Simulation summary

- Al(C2H5)3 on Al3Ta(110) with Al termination and an Cl precoverage of 7.2 per nm², 1.4 nm² surface supercell: rev-vdW-DF2 (remark: the surface itself rearranges; the layer rearranges into a lower form than its reference; may include a further rebuilding of the surface) maximum Al-C bond length within the adsorbate 2.00 Å, longest C-C bond length in the adsorbate 1.54 Å
- bare (10-10) face of beta-Si3N4, Zr atom (in Cl2Zr; bonded to 2 Cl, and to 3 N of the surface) of reacted ZrCl4 (split into Cl2Zr (on N and Si) and 2 × Cl (on Si)), adsorption density 0.76 nm⁻²: HSE06 ΔSCF on r2SCAN+rVV10 geometries (remark: not checked against measurements; other products may be lower; less sure, as electrons probably drifted into a level that the hole pulls down; less sure for a transition metal in a compound) Zr 3d5/2 binding energy shift relative to Zr bonded to 4 Cl in gas-phase ZrCl4 -1.56 eV
- InP, vacancy-N pair (v_P–N_P), charge -1, C1 symmetry, local vibrational mode: the 3rd highest of 3: r2SCAN kinetic energy distribution (KED) fraction for the N atom in the defect 0.91, angle of the mode eigenvector to a ⟨111⟩ axis at the defect's nitrogen atom 7 degrees
- initially clean asymmetric-dimer Ge(100)-p(2×2) with O added to a coverage of 18.8 × 10¹⁴ atoms/cm², recoil ejection of GeO from the surface, kick along the outward normal to the group GeO as a whole with ligands that it shared with its neighbours, which has 3 Ge-O and 1 O-Ge bonds to the surface and whose Ge lies 1.11 Å below the highest atom, 1.28 nm² cell at 0 K, one trajectory after a recoil of 18.21 eV, the departing fragment being the kicked atoms with any ligands that hung on them, less any that have broken away: r2SCAN molecular dynamics rise of the leaving fragment at t = 100.11 fs 3.51 Å, rise of the leaving fragment at t = 134.23 fs 4.01 Å, rise of the leaving fragment at t = 181.9 fs 4.52 Å
- free-standing (011) slab of polar orthorhombic (Pca21) Hf0.5Zr0.5O2 with 8 cation layers, polarization along c, alternating Hf/Zr cation planes, biaxially strained by -3%, bare surfaces: HSE06 on r2SCAN+rVV10 geometries (remark: this method missed its lab check; it may have no barrier to the lower form; only metastable; the k-mesh can miss a band edge) bulk-referenced ionization potential of the positively polarized surface 7.15 eV, ionization energy from the bulk VBM at the negative polar surface 8.79 eV
- MgO, Ti-B pair (Ti_Mg–B_Mg), charge +2, spin 1/2, about C1 symmetry, nucleus: Ti with 6 O at 1.97 to 2.15 Å, part of the defect and with the most spin: HSE06 (remark: transition-metal guests' couplings missed their lab check; much of the isotropic part may be the PAW potential's error; the orbital term is left out, and may be large) ⁴⁷Ti principal hyperfine coupling constant (smallest in magnitude) 25.4 MHz, intermediate-magnitude principal value of the ⁴⁷Ti hyperfine tensor 27.2 MHz, ⁴⁷Ti principal hyperfine coupling constant (largest in magnitude) 79.0 MHz, core spin-polarisation contribution to the ⁴⁷Ti Fermi contact term 60.1 MHz
- Si0.5Ge0.5(100)-(2×1), with one F on each dimer atom, etch step F(g) → F (on the site's own Ge), with the surface's Ge-Si and Ge-F parted, and Si-F formed (the first reaction of F• near the Ge-Si back bond of (*Si)GeF3; once the site has reacted with 2 F2), at a site where one Ge atom starts bonded to F at 1.70, F at 1.75, F at 1.75, F at 2.28, Si at 2.37 Å, 1.22 nm² cell: rev-vdW-DF2//r2SCAN+rVV10 (remark: not checked against measurements; one random arrangement of the alloy) ΔE from the separated reactants to the product -3.90 eV
- trivalent Si center back-bonded to two N atoms and one O atom near the Si(001)/Si4O5N2 interface, 1.9 Å into the amorphous Si4O5N2 from interface 1, total charge 0, reaction: Si-H + H2S → Si-SH + H2: r2SCAN + transition-state theory with a kT/h prefactor (remark: one path at one site in one model; an end point may not be fully relaxed; not checked against measurements) log10 of the zero-point-energy-corrected forward reaction frequency in Hz (s⁻¹) at 125 °C -13.9, log10 of the zero-point-energy-corrected forward reaction frequency in Hz (s⁻¹) at 400 °C -2.7
- surface-hydroxylated (0001) α-Al2O3 (areal density of bridging OH = 15.3 nm⁻²), C atom (in a molecule with no bond to the surface; bonded to O and Co; one of 2 alike) of intact adsorbed CoCp(CO)2, adsorption density 0.73 nm⁻²: r2SCAN ΔSCF on r2SCAN+rVV10 geometries (remark: not checked against measurements) initial-state part of the C 1s shift (relative to C bonded to O and Co in gaseous CoCp(CO)2) 0.13 eV
- HfSiO4 (I41/amd), Si on Hf's site next to Si on Hf's site, charge +2, C1 symmetry, local vibrational mode: the 2nd highest of 4 found about its light atoms, in a phonon gap: PBEsol at r2SCAN's lattice (remark: its lab check passed, but had no case like this; further local modes may be missing) harmonic frequency ω 711 cm⁻¹
- low-cristobalite SiO2(101) (single-silanol coverage: 4.9 nm⁻²), band of the O-H stretch of hydrogen-bonded OH bonded to Si (one mode per cell) at the reacting site before the step Ga-O-H* + HfCl4 → Ga-O-HfCl3* + HCl (earlier: GaMe3 binds at O-H and loses Me as CH4, then H2O replaces the grafted group's Me with OH, releasing CH4 (twice)), 1.6 nm² supercell: r2SCAN+rVV10 (remark: such values missed their lab check in r2SCAN+rVV10) harmonic frequency ω 3551 cm⁻¹, harmonic frequency with H replaced by D 2591 cm⁻¹
- orthorhombic (Pca2_1) Hf0.5Zr0.5O2(001) ferroelectric capacitor with Mo(110) electrodes at zero bias, 8 cation planes thick, ordered alloy, bcc Mo strained to fit the film, abrupt single-domain model, polarization counted from cubic fluorite, with Zr in place of all the outermost cations at its top interface, at the bottom electrode: PBEsol on r2SCAN+rVV10 geometries (remark: the same calculation in r2SCAN+rVV10 missed its lab check; includes any change in the interface's bonding) switching-induced shift of the electron injection barrier (P away from minus toward the electrode) 0.13 eV